Computed values

[PBEsol] PbSnCdSe3 (I4mm), under 4 GPa pressure: near-Fermi-level density of states (DOS, window half-width ≈ 0.2 eV) = 0.090 states/eV per atom
[TPSS] Hf3CN2 (P-3m1): near-Fermi-level density of states (DOS, window half-width ≈ 0.2 eV) = 0.267 states/eV per atom
[r2SCAN] IrO2 (P42/mnm), -2% uniaxial strain along [110]: near-Fermi-level density of states (DOS, window half-width ≈ 0.2 eV) = 0.466 states/eV per atom, E_strain = 6.736 meV atom⁻¹, applied uniaxial stress (σ > 0 for tension) = -10.29 GPa
[LDA] InAl2BSb4 (P3m1): near-Fermi-level density of states (DOS, window half-width ≈ 0.2 eV) = 0.091 states/eV per atom
[PBEsol] ZrVN2 (P4/mmm): near-Fermi-level density of states (DOS, window half-width ≈ 0.2 eV) = 0.734 states/eV per atom, mean Fermi speed = 4.219 10⁵ m/s, spin polarisation in the vicinity of the Fermi level = 33.76 %, largest on-site spin moment = 0.723 μ_B
[r2SCAN] Mg3Au (P63/mmc) (remark: doubtful): near-Fermi-level density of states (DOS, window half-width ≈ 0.2 eV) = 0.286 states/eV per atom
[rSCAN] WMoN2 (P63/mmc): near-Fermi-level density of states (DOS, window half-width ≈ 0.2 eV) = 0.334 states/eV per atom
[r2SCAN] PdSe (P63mc): near-Fermi-level density of states (DOS, window half-width ≈ 0.2 eV) = 0.854 states/eV per atom, mean Fermi speed = 4.770 10⁵ m/s, structural energy difference relative to the P42/m form = 275.3 meV atom⁻¹
[PBEsol] YZn5 (P6/mmm): near-Fermi-level density of states (DOS, window half-width ≈ 0.2 eV) = 0.317 states/eV per atom, intraband plasma frequency ω_p (isotropic average) = 5.076 eV, in-plane Drude plasma frequency = 4.766 eV, bare c-axis plasma frequency ω_p,c = 5.644 eV, direction-averaged ρλ = 14.22 10⁻¹⁶ Ω m², basal-plane ρλ = 15.21 10⁻¹⁶ Ω m²
[WC] Fe3GaN (Pm-3m): near-Fermi-level density of states (DOS, window half-width ≈ 0.2 eV) = 1.066 states/eV per atom
[PBE] HgAlO2 (R-3m), under 4 GPa pressure: near-Fermi-level density of states (DOS, window half-width ≈ 0.2 eV) = 0.349 states/eV per atom, mean Fermi speed = 3.755 10⁵ m/s
[PBE] Mg5LaY4 (P4/mmm), -1.5% uniaxial strain along [100], other dimensions held: near-Fermi-level density of states (DOS, window half-width ≈ 0.2 eV) = 1.218 states/eV per atom, E_strain = 1.033 meV atom⁻¹, applied uniaxial stress (σ > 0 for tension) = -0.776 GPa